DFT results

With HSE06, we obtain for substitutional Ta on the Mo site paired with substitutional O on the S site (TaMo–OS) in 2H-MoS₂ (2H, expt. lattice constants, q = -1, Cs defect symmetry) an O–Ta bond length at the defect of 2.047 Å.